First-principles data

MoN [Pnma], Cd_{N} defect
functional: PBEsol on r2SCAN geometries
remark: not checked against measurements; the perfect host can distort, which makes this less sure
E_sol(Cd) vs. bulk Cd and N₂: 8.56 eV

wurtzite GaN with Be on 16.7% of the cation sites and Hf on 16.7% of the cation sites, stress-free, one quasi-random Ga32Be8Hf8N48 cell
functional: r2SCAN+rVV10
remark: not checked against measurements
ε_11^S (static, ⊥ c): 11.01
low-frequency dielectric constant for E ∥ c, clamped cell: 14.47

reaction Si2Cl6* → 2 SiCl3* on Si-terminated C54-TiSi2(111) precovered with 8.8 Si per nm², lateral cell area: 1.36 nm²
functional: r2SCAN+rVV10//rev-vdW-DF2
remark: the same calculation in rev-vdW-DF2 missed its lab check on clean surfaces' barriers; DFT didn't follow the whole path
reaction barrier measured from the adsorbed reactant: 1.26 eV
reverse barrier referenced to the products adsorbed separately: 2.45 eV
apparent activation energy relative to the gas-phase reactant: 0.72 eV

hafnon (HfO₄Si), nearest-neighbor La_{Hf}–Hᵢ pair, charge -1, spin 1/2, about C1 symmetry, nucleus: O with 1 Si at 1.63 Å, 1 Hf at 2.11 Å and 1 La at 2.50 Å, 1.91 Å from the atom with the most spin
functional: PBEsol on HSE06 geometries
remark: this charge is never the stable one
isotropic part of the ¹⁷O hyperfine tensor: -49.1 MHz
axial component of the ¹⁷O hyperfine tensor, (A∥ − A_iso)/2: -26.1 MHz
¹⁷O quadrupolar coupling constant C_Q: -3.13 MHz
site spin magnetisation (Voronoi-cell integration): 0.155 electrons

clean Ir(111), band of the antisymmetric deformation of CH3 bonded to Ir (mixed with the antisymmetric deformation of CH3 bonded to Ga; 2 modes per cell) at the reacting site after the step GaMe3 → GaMe2* + Me*, A_cell = 1.0 nm²
functional: r2SCAN+rVV10
remark: such values missed their lab check in r2SCAN+rVV10; the product may have lower forms
mean harmonic wavenumber weighted by IR intensity: 1430 cm^-1
harmonic band position after H → D exchange: 1040 cm^-1

Al₂Cu [I4/mcm], C16-type, sheared along [001] on the (110) plane, remaining stresses relaxed to zero
functional: r2SCAN meta-GGA
interatomic distance of the Al-Al neighbours stretched most by the load at 0% strain in shear: 2.850 angstrom
interatomic distance of the Al-Al neighbours stretched most by the load at 1.4% strain in shear: 2.849 angstrom
interatomic distance of the Al-Al neighbours stretched most by the load at 3.5% strain in shear: 2.850 angstrom
interatomic distance of the Al-Al neighbours stretched most by the load at 7% strain in shear: 2.861 angstrom
interatomic distance of the Al-Al neighbours stretched most by the load at 10.5% strain in shear: 2.881 angstrom
interatomic distance of the Al-Al neighbours stretched most by the load at 14% strain in shear: 2.919 angstrom

bare GaN(10-10), Al atom (bonded to 3 Cl, and to 2 N and Ga of the surface) of intact adsorbed AlCl3, coverage 1.01 per nm²
functional: r2SCAN ΔSCF on r2SCAN+rVV10 geometries
remark: not checked against measurements; at best metastable, as a reacted form is lower
Al 2p3/2 CLS relative to Al coordinated to 3 Cl in an isolated AlCl₃ molecule: -2.54 eV
initial-state contribution to the Al 2p3/2 core-level shift relative to Al bonded to 3 Cl in gas-phase AlCl₃: -0.66 eV
screening contribution to the Al 2p3/2 binding energy shift with respect to Al bound to 3 Cl atoms in gaseous AlCl₃: -1.88 eV

Ni₂Si [Pnma], Ag dissolved, Δμ_i ≤ 0 and vacancy E_f ≥ 0 as the only bounds on the rich limits, no limits from other compounds
functional: PBEsol on r2SCAN geometries
remark: not checked against measurements; the whole cell distorts, so it may depend on the cell's size; this route is in doubt
Ni-rich equilibrium activation enthalpy of interstitial diffusion, with its most stable site as the zero of energy: 5.44 eV
Si-rich equilibrium activation enthalpy of interstitial diffusion, with its most stable site as the zero of energy: 5.15 eV

(101) face of α-cristobalite (SiO₂) bearing 4.9 single silanols (≡Si–OH) per square nanometre, reaction O-H* + Ti(NEtMe)4 → O-Ti(NEtMe)3* + HNEtMe (first ligand exchange), lateral cell size 1.63 nm²
functional: r2SCAN+rVV10
remark: the saddle covers only a later part of the step
zero-point correction to the activation barrier (from the start of the path): 0.00 eV
ΔZPE‡ relative to the separated reactants: 0.07 eV

zinc-blende GaAs [F-43m], N on As's site next to S on As's site, charge 0, spin 1/2, about Cs symmetry, nucleus: As with 4 Ga at 2.44 to 2.55 Å, 2.55 Å from the atom with the most spin, mean of 2 alike
functional: PBEsol on HSE06 geometries
remark: this charge is never the stable one; probably depends on the cell's size
quadrupole coupling constant e²qQ/h of ⁷⁵As: 32.4 MHz
site spin magnetisation (Voronoi-cell integration): 0.040 electrons

Si3N4 on the polar faces of GaN, N atom (bonded to 2 Si at 1.68 to 1.72 Å and 1 Ga at 1.91 Å; 2.7 Å from the defect's centre; 1.1 Å into the amorphous Si3N4 from the interface at the Ga face (0001) of GaN) at an N dangling bond (backed by two Si and one Ga) (charge -1; 1.2 Å into the amorphous Si3N4 from the interface at the Ga face (0001) of GaN) in a stack
functional: HSE06 ΔSCF
remark: atoms' shifts narrowly missed their lab check; one small model of the interface
defect-induced shift in the N 1s binding energy of the same atom: -0.76 eV

Si(111) with a monolayer of H (one on each outermost Si atom), etch step (*Si)3SiCl + HF(g) → (*Si)2SiClF + *SiH (HF breaking the Si-Si back bond), 1.15 nm² slab model
functional: RPBE//r2SCAN+rVV10
remark: not checked against measurements
ΔE_ads prior to reaction (< 0 when bound): -0.06 eV

GaAlAs2 (P-4m2) with Be on 3.12% of the Al sites (3.4×10²⁰ cm⁻³), ordered alloy, periodic array of neutral dopants, at the undoped r2SCAN lattice, no spin-orbit coupling
functional: TASK on r2SCAN geometries
remark: not checked against measurements
Γ-valley energy relative to the conduction band minimum in the undoped host: 0.161 eV
shift of the Γ-point conduction band valley relative to E_C after doping: 0.002 eV
energy of the conduction valley at 0.94 of the way from Γ to M relative to the band edge in the undoped host: 0.354 eV
change upon doping in the energy offset from the CBM of the conduction valley at fractional position 0.94 on the path from Γ to M: 0.004 eV

clean Ge(001)-2×1, strained by −3.0% in its plane, neutral In atom on Ge's site, 1.20 nm² cell
functional: rev-vdW-DF2//r2SCAN+rVV10
remark: r2SCAN+rVV10 missed its lab check; includes a rearrangement of the surface
energy of the atom in the third layer under a dimer row relative to the ninth layer: -0.42 eV

non-crystalline Ga₂O₃, O atom (bonded to 3 Ga; 3.16 Å from the defect) at interstitial H (charge +1; as a hydroxyl; nearest metals Ga at 2.3 Å, Ga at 2.4 Å, Ga at 2.7 Å, Ga at 2.7 Å and Ga at 3.0 Å)
functional: r2SCAN meta-GGA
remark: not checked against measurements; a learned potential made the glass; without the cell's charged background, about 0.2 eV higher per unit of positive charge; with the core hole its sign may differ
initial-state O 1s core-level binding energy shift relative to the O average in the defect-free film: 0.04 eV
initial-state O 1s core-level shift (CLS) from the same atom's binding energy in the pristine structure: 0.29 eV

Pca2₁ Hf₀.₅Zr₀.₅O₂ with 3.12% Sr on cation sites, compensated by vacancies on 1.56% of O sites, film orientation (111), biaxial strain +2%, one Zr₁₆Hf₁₅SrO₆₃ SQS, switching path: uniform, via tetragonal
functional: HSE06 on r2SCAN+rVV10 geometries
remark: not checked against measurements; the tetragonal structure is no minimum here, so the path may pass by others
polarisation switching barrier: 35.2 meV per formula unit

amorphous InGaO_x (In/Ga = 1/1), In atom (bonded to 6 O; 3.64 Å from the defect) at an O vacancy with one H 3.2 Å away (charge -1; as H on metal; the missing O was bonded to 1 In and 2 Ga; the metals nearest to the vacant site are In at 1.7 Å, Ga at 1.7 Å, Ga at 2.2 Å, Ga at 2.6 Å and Ga at 3.5 Å)
functional: LAK on r2SCAN geometries
remark: such values missed their lab check, which had only other elements; a learned potential made the glass; metals trap two of the electrons, and in HSE06 such forms are almost never as stable as charge +1; includes a lasting rearrangement of the glass
indium-115 quadrupolar coupling C_Q: 304 MHz

Ge(111), with one H on each top Ge atom, etch step (*Ge)2Ge(OH)2 + H2O(g) → (*Ge)Ge(OH)3 + *GeH (H2O breaking the Ge-Ge back bond; once the site has reacted with 1 H2O), 1.25 nm² cell
functional: r2SCAN+rVV10
transition-state shift in the cell's outward dipole moment, referenced to the surface before the step: 0.07 e Å
Hirshfeld (stockholder) charge of the reacting oxygen atom in the activated complex: -0.18 e
Hirshfeld (stockholder) charge of the reacting hydrogen atom in the activated complex: 0.03 e
out-of-plane dipole change per cell with the reaction products still adsorbed (relative to the surface before reaction, positive outwards): 0.07 e Å

aqueous reaction Si(NH2)3(NHSi(OH)3) + H3PO4 → Si(NH2)4 + Si(OH)3(OP(O)(OH)2), undissociated solutes at 1 mol L⁻¹ in pure water, no explicit solvent molecules
functional: r2SCAN-D4/SMD//B3LYP-D4
remark: checked against only a few measurements
reaction free energy at 25 °C: -23.3 kJ mol⁻¹

the reaction CoCp(CO)2(g) + 2/3 Si3H8(g) → CoSi2(s) + CpH(g) + 2 CO(g) + 13/6 H2(g)
functional: ωB97M(2) with measured sublimation enthalpies and rev-vdW-DF2's formation energy of the solid
remark: the same calculation in ωB97M-V missed its lab check
Δ_rH(298 K): 0.96 eV

Sn-doped 2H-WS₂ (P63/mmc) with 4.17% of W sites substituted (7.7×10²⁰ cm⁻³), bulk layered structure, periodically repeated neutral impurities, r2SCAN+rVV10 lattice of the pure host, spin-orbit coupling not included
functional: LAK on r2SCAN+rVV10 geometries
remark: not checked against measurements; its carriers are neither clearly free nor bound; the valence band edge is ill-defined
energy of the lowest VBM-derived level in the doped crystal relative to the undoped VBM: -0.550 eV
VBM spectral weight (lowest split component): 12 %
change in energy with doping of the next-to-lowest level arising from valence band edge splitting: -0.014 eV
second-lowest-sublevel spectral weight of the split valence band edge E_v: 78 %

Au 2-atom cluster supported on TiN(111) with a complete F layer occupying the next layer of N sites, lowest-energy isomer identified, without surface reaction
functional: GGA-PBEsol
remark: the same calculation in r2SCAN+rVV10 missed its lab check; a cluster changed between flat and heaped in this method; an idealized termination
E_f/atom, referenced to the bulk metal: 2.30 eV
energy released per atom on forming the adsorbed cluster from free gas-phase atoms (positive if exothermic): 1.43 eV

Au [Fm3̄m], W substituting for Au at the (111) coherent twin boundary
functional: r2SCAN meta-GGA
remark: this method missed its lab check
change in fault energy per 1% of sites, estimated for a dilute random solid solution: 3.1 mJ/m²

amorphous InGaO_x (In/Ga = 3/1), O atom (bonded to 3 In at 2.04 to 2.09 Å), defect-free, melt-quenched sample 8
functional: r2SCAN meta-GGA
remark: such values missed their lab check; a learned potential made the glass
¹⁷O quadrupole coupling C_Q (eQV_zz/h): 5.19 MHz
quadrupolar asymmetry parameter η_Q: 0.45

cubic Sc2O3 [Ia-3], F on O's site next to N on O's site, charge -1, C1 symmetry, local vibrational mode: the only one, mainly a stretch of Sc-N
functional: r2SCAN meta-GGA
remark: its lab check passed, but had no case like this; may lie within the host's longitudinal optical band
vibrational frequency in the harmonic approximation: 737 cm^-1
ν̃_harm (¹⁴N → ¹⁵N at the defect's N): 723 cm^-1

the aqueous cleavage of the Si-N bond of Si(NH2)3-NHBH2 (a cluster model of SiBN) by water (helped by H3PO4), 3 further explicit waters, etchant at 1 mol/L, associative path
functional: PBE0-D3(BJ)/SMD//B3LYP-D4
remark: this method missed its lab check
free energy of transition state TS4 relative to the separated reactants, Si-O formation with transfer of one H, 25 °C: -19.0 kJ mol⁻¹
relative Gibbs energy of intermediate 4 (adduct, 25 °C, separated reactants taken as zero): -90.0 kJ mol⁻¹
TS5 Gibbs free energy w.r.t. reactants at infinite separation (H transfer, 25 °C): -23.7 kJ mol⁻¹
ΔG of the fifth intermediate (adduct) vs. separated reactants at 25 °C: -24.5 kJ mol⁻¹
Gibbs energy ΔG of transition state 6 (silicon–nitrogen bond cleavage) at 25 °C referenced to the reactants at infinite separation: -9.9 kJ mol⁻¹
product-complex free energy at 25 °C, referenced to the free reactants: -124.5 kJ mol⁻¹

beta-N₄Si₃ [P6₃/m], nearest-neighbor Hf_{Si}–Hf_{Si} pair, q = 0
functional: r2SCAN meta-GGA
remark: such values missed their lab check
N 1s XPS binding energy shift from the pristine host (initial-state approximation, one atom 3.2 Å away from the defect center): -0.84 eV
N 1s XPS binding energy shift from the pristine host (initial-state approximation, one atom 3.3 Å away from the defect center): -0.54 eV
Si 2p XPS binding energy shift from the pristine host (initial-state approximation, one atom 3.8 Å away from the defect center): -0.05 eV
Si 2p XPS binding energy shift from the pristine host (initial-state approximation, one atom 3.9 Å away from the defect center): -0.25 eV
Si 2p binding energy shift from the defect-free crystal in the initial-state approximation, for one atom 4.1 Å from the defect centre (lower value of 2 site types at this distance): -0.22 eV
Si 2p BE shift vs. defect-free bulk in the initial-state approximation (single atom 4.1 Å from the defect centre, higher-valued of 2 environments at this distance): 0.01 eV

the reaction MoF6* + SiCl3* → MoF5* + SiCl3F* on Si-terminated hexagonal MoSi2(10-11)
functional: RPBE//rev-vdW-DF2
remark: this method puts whole depositions too far uphill; the surface itself rearranges
ΔE of reaction with adsorbates at infinite separation: -0.53 eV

V_Si near the SiO₂/4H-SiC(11̄00) interface, 1.0 Å into 4H-SiC from interface 1, site bonded to 3 C + 1 O
functional: HISS
remark: one site in one model; the defect moves or rebonds away from this site; includes a wider rearrangement of the stack; not converged with the cell's size; the same calculation in HSE06 missed its lab check
U_eff = E(q+1) + E(q−1) − 2E(q) at q = +2: 0.67 eV

CH₃CH(CH₃)OH* → CH₃CH(CH₂)OH* + H* on Ru(0001) with 1.3 1,5-cyclooctadiene molecules per nm² preadsorbed, 1.59 nm² cell, cod: 1,5-cyclooctadiene
functional: RPBE//rev-vdW-DF2
remark: any barrier to entering the layer is left out
apparent activation energy relative to the gas-phase reactant: 1.32 eV

a free-standing (100) film of 6 cation layers cut from polar orthorhombic (Pca21) Hf0.5Zr0.5O2, polar axis c, Hf and Zr in alternate planes, with 1 HF taken up on each face per 26 Å² cell
functional: PBEsol on r2SCAN+rVV10 geometries
remark: not checked against measurements; the bare film is only metastable
adsorption energy per HF relative to the bare film (negative if favorable): -2.316 eV

product complex for the gas-phase ligand-exchange reaction WO₂Cl₂ + GeH₄ → WH(O)₂Cl + GeH₃Cl, 2S+1 = 1
functional: ωB97X-D3(BJ)
length of the W–Cl bond that is cleaved in the reaction: 2.86 angstrom
W-Cl MBO (bond broken on reaction): 0.24
length of the Ge–H bond that is cleaved in the reaction: 4.36 angstrom
Ge-H MBO (bond broken on reaction): 0.00
d(W–H) for the bond formed by the reaction: 1.72 angstrom
W–H Mayer BO (bond made in the reaction): 0.96